[transition-state theory on r2SCAN+rVV10] single Ru adatom on the Cu_0.75Pd_0.25 top layer of Cu(100) (remark: not checked against measurements; the added element's arrangement is assumed): hop frequency per pathway in the easiest direction at 25 °C = 0.13 s⁻¹, hop frequency per pathway in the easiest direction at 100 °C = 70 s⁻¹, hop frequency per pathway in the easiest direction at 250 °C = 88000 s⁻¹, hop frequency per pathway in the easiest direction at 400 °C = 4.6e+06 s⁻¹